- In1 Ir1 Sn3 [Pmma]: r2SCAN unscreened plasma energy of free electrons 4.78 eV, least unscreened plasma energy over polarisations 4.25 eV, lowest plasmon 14.11 eV, sunlight absorbed by an opaque piece 41 %, daylight through a 10 nm film 22 %, width of hyperbolic range 0.00 eV